Within rev-vdW-DF2//r²SCAN+rVV10, the reaction O-H* + Cu(dmap)2 → O-Cu(dmap)* + Hdmap (Cu(dmap)2 = bis(1-dimethylamino-2-propoxo)copper) at a full inhibitor layer of (dimethylamino)trimethylsilane (bound by SiMe3(NMe2) + H* → SiC3H9* + C2H7N; 2.8 per nm²) on amorphous SiO2 surface bearing 4.1 OH groups per nm² (1.45 nm² surface unit cell) (remark: not checked against measurements; crowded by its periodic images; one patch of a glass that a learned potential made; the slab has a lower form) is found to have an Ea from the adsorbed state of 1.96 eV. The reaction Ru(EtCp)(NC4H4) → Ru(EtCp)* + NC4H4* (Ru(EtCp)(NC4H4) = (ethylcyclopentadienyl)(pyrrolyl)ruthenium) on Pt (111), bare (1.07 nm² surface unit cell) was studied in r²SCAN+rVV10 (remark: this method missed its lab check on barriers; a lower, reacted state exists; its electronic state is in doubt), where its Ea from the adsorbed state equals 0.66 eV.